First-principles data

Calculations on In on Mo's site in 2H-MoS2 (P63/mmc) with r2SCAN+rVV10 (remark: the spin is unsure) yield a no. of unpaired e⁻ (charge -2) of 1 and a μ_In in the PAW sphere at defect charge state q = -2 of 0.01 μ_B. With r²SCAN, we obtain for Zn on Hf's site in HfSiO4 (I41/amd) a no. of unpaired e⁻ (charge 0) of 0.0, a no. of unpaired e⁻ (charge -1) of 1 and a no. of unpaired e⁻ (charge -2) of 0.0. With r²SCAN, we obtain for P in an interstitial position ($\mathrm{P_{i}}$) in 3C-silicon carbide (remark: the spin is unsure; a lower state may be missing; the guest may have taken a host atom's site) a no. of unpaired e⁻ (charge +5) of 0.0 and a no. of unpaired e⁻ (charge +3) of 0.0. With r²SCAN, we obtain for a Sb-on-Ca substitution ($\mathrm{Sb_{Ca}}$) in α-calcium fluoride a no. of unpaired e⁻ (charge +1) of 0.0, a no. of unpaired e⁻ (charge -1) of 0.0, a no. of unpaired e⁻ (charge -2) of 1 and a no. of unpaired e⁻ (charge -3) of 0.0. With r²SCAN, we obtain for W on Pb's site in Pb2ZrTiO6 (R3m) (on the 3a site with 9 O neighbours at a mean 2.77 Å) (remark: the spin is unsure) a no. of unpaired e⁻ (charge +4) of 0.0, a no. of unpaired e⁻ (charge +3) of 1, a no. of unpaired e⁻ (charge +2) of 2, a no. of unpaired e⁻ (charge 0) of 0.0, a no. of unpaired e⁻ (charge -2) of 2 and a no. of unpaired e⁻ (charge -4) of 0.0. With r²SCAN, we obtain for N in an interstitial position ($\mathrm{N_{i}}$) in monoclinic hafnium oxide (remark: the spin is unsure; a lower state may be missing; the guest may have taken a host atom's site) a no. of unpaired e⁻ (charge -3) of 0.0. Calculations on Ag in an interstitial position ($\mathrm{Ag_{i}}$) in α-silicon nitride (P31c) with r²SCAN (remark: the spin is unsure; a lower state may be missing) yield a no. of unpaired e⁻ (charge +1) of 0.0, a no. of unpaired e⁻ (charge 0) of 1, a no. of unpaired e⁻ (charge -1) of 0.0, a no. of unpaired e⁻ (charge -3) of 0.0 and a no. of unpaired e⁻ (charge -4) of 1. Calculations on C on In's site in InAl7N8 (Cm) (an ordered alloy) with r²SCAN yield a no. of unpaired e⁻ (charge +1) of 0.0, a no. of unpaired e⁻ (charge 0) of 1, a no. of unpaired e⁻ (charge -1) of 0.0 and a μ_C in the PAW sphere at defect charge state q = 0 of 0.44 μ_B.